First-principles data

BN (P-6m2) by DFT-LDA → total energy with respect to the P63/mmc structure -2.14 meV per atom
rhombohedral graphite (C) (R-3m), started as C2/m by r²SCAN+rVV10 (remark: doubtful: it includes the strain energy of another functional's geometry) → total energy with respect to the P63/mmc structure 0.29 meV per atom